| compound | space group | case | method | remark | result |
|---|---|---|---|---|---|
| SnCd3Se2Te2 | P4mm | +0.8% uniaxial strain along [110] | rev-vdW-DF2 | - | average DOS within approximately ±0.2 eV of the Fermi level 0.267 states/eV per atom; E(ε) − E(0) 0.341 meV/atom; uniaxial stress (tension positive) 0.649 GPa |
| Zr2NiAuIn | Cmmm, orthorhombic | - | GGA-PBEsol | doubtful: the k-mesh, or the interpolation on it, may be too coarse | average DOS within approximately ±0.2 eV of the Fermi level 0.579 states/eV per atom |
| MoReS4 | P-6m2, hexagonal | - | LDA | - | average DOS within approximately ±0.2 eV of the Fermi level 0.526 states/eV per atom; maximum local spin moment 0.000 μB |
| ZrVSiGe | Pmm2, orthorhombic | - | GGA-PBEsol | - | average DOS within approximately ±0.2 eV of the Fermi level 0.550 states/eV per atom |
| Ni2InSb | Pmm2, orthorhombic | at a pressure of 4 GPa | optB88-vdW | - | average DOS within approximately ±0.2 eV of the Fermi level 0.395 states/eV per atom; Fermi velocity averaged over the Fermi surface 5.371 10⁵ m/s |
| Hg3Te2S | I4/mmm | at 3 GPa | GGA-PBEsol | - | average DOS within approximately ±0.2 eV of the Fermi level 0.466 states/eV per atom |
| Tl3Al | P-6m2 | at 2 GPa | LDA | doubtful | average DOS within approximately ±0.2 eV of the Fermi level 0.329 states/eV per atom |
| Hf3ZrC3P | Pmmm | - | r²SCAN | - | average DOS within approximately ±0.2 eV of the Fermi level 0.194 states/eV per atom |
| Zr4C3N | R-3m | +0.8% biaxial strain in the (10-10) plane | AM05 | - | average DOS within approximately ±0.2 eV of the Fermi level 0.169 states/eV per atom |
| Lu2AgTl | Fm-3m, cubic | at a pressure of 6 GPa | r²SCAN | - | average DOS within approximately ±0.2 eV of the Fermi level 0.540 states/eV per atom; Fermi velocity averaged over the Fermi surface 3.823 10⁵ m/s |
| PtHg4 | Im-3m, cubic | - | LDA | - | average DOS within approximately ±0.2 eV of the Fermi level 0.202 states/eV per atom |
| FeCo7 | P4/mmm, tetragonal | - | GGA-PBEsol | - | average DOS within approximately ±0.2 eV of the Fermi level 1.100 states/eV per atom; spin polarization near the Fermi level -70.31 %; maximum local spin moment 2.551 μB |